DFT results

DFT (PBE) predicts that trigonal FeScSbO6 (P312) has a mean atomic volume of 11 Å³/atom.

r2SCAN meta-GGA predicts that rhombohedral FeMoF6 (R-3) has a mean atomic volume of 13 Å³/atom.

r2SCAN meta-GGA predicts that orthorhombic MnAs2 (I212121) has a mean atomic volume of 22 Å³/atom.

r2SCAN+rVV10 gives monoclinic Bi25O24Cl27 (Pm) a mean atomic volume of 21 Å³/atom.

r2SCAN meta-GGA predicts that SrAg2O4 (I41/a) has a mean atomic volume of 14 Å³/atom.

HSEsol predicts that monoclinic K2BeAs2 (C2/c) has a mean atomic volume of 26 Å³/atom.

r2SCAN+rVV10 predicts that orthorhombic Hf2TaO6Br (Cmcm) has a mean atomic volume of 16 Å³/atom.

r2SCAN+rVV10 gives trigonal potassium hexachloroniobate(V) (P312) a mean atomic volume of 30 Å³/atom.

r2SCAN meta-GGA predicts that triclinic RbNaIrO4 (P-1) has a mean atomic volume of 16 Å³/atom.

r2SCAN meta-GGA gives monoclinic aluminum metaborate (C2) a mean atomic volume of 11 Å³/atom.

r2SCAN meta-GGA gives rhombohedral AcTh2O4N (R3m) a mean atomic volume of 16 Å³/atom.

r2SCAN meta-GGA gives tetragonal TiVFe2Co4 (P4/mmm) a mean atomic volume of 12 Å³/atom.

DFT (PBE) predicts that monoclinic selenium disulfide (C2) (spin polarisation off) has a mean atomic volume of 33 Å³/atom.

r2SCAN meta-GGA predicts that Ag6Ni5O8 (P2/m) has a mean atomic volume of 12 Å³/atom.

r2SCAN+D4 predicts that monoclinic Hg2As3I (C2/c) has a mean atomic volume of 27 Å³/atom.

r2SCAN meta-GGA gives orthorhombic HfTi2O2 (Cmmm) a mean atomic volume of 12 Å³/atom.

r2SCAN meta-GGA predicts that orthorhombic beryllium carbonate (Ama2) has a mean atomic volume of 10 Å³/atom.

r2SCAN+U+rVV10 gives rhombohedral MnZrBr6 (R3) a mean atomic volume of 30 Å³/atom.

r2SCAN meta-GGA gives cubic YAgTe2 (Fd-3m) a mean atomic volume of 29 Å³/atom.

DFT (PBE) predicts that trigonal SrBe2As2 (P-3m1) has a mean atomic volume of 19 Å³/atom.

r2SCAN+rVV10 gives tetragonal FrAgAt2 (I-4m2) a mean atomic volume of 44 Å³/atom.

DFT (PBE) gives orthorhombic Na5Hg2 (Ibam) a mean atomic volume of 30 Å³/atom.

r2SCAN+U gives triclinic Cs4NiO5 (P-1) a mean atomic volume of 24 Å³/atom.

r2SCAN meta-GGA predicts that PbNb5Se8 (C2/m) has a mean atomic volume of 21 Å³/atom.

r2SCAN meta-GGA gives cubic Cs2HgSbI6 (Fm-3m) a mean atomic volume of 46 Å³/atom.

r2SCAN meta-GGA predicts that Co6NiIr (Fm-3m) has a mean atomic volume of 11 Å³/atom.

DFT (PBE) gives orthorhombic Nb4NiB4 (Immm) a mean atomic volume of 11 Å³/atom.

r2SCAN meta-GGA gives rhombohedral Y4MgO4Se3 (R-3m) a mean atomic volume of 18 Å³/atom.

r2SCAN meta-GGA predicts that orthorhombic Nb2Mn2FeB2 (Pmmn) has a mean atomic volume of 12 Å³/atom.

r2SCAN meta-GGA gives La2MgSb2 (P4/mbm) a mean atomic volume of 31 Å³/atom.

r2SCAN meta-GGA gives tetragonal plutonium oxyfluoride (P4/nmm) a mean atomic volume of 15 Å³/atom.

r2SCAN+rVV10 predicts that orthorhombic TiMo (Cmme) has a mean atomic volume of 16 Å³/atom.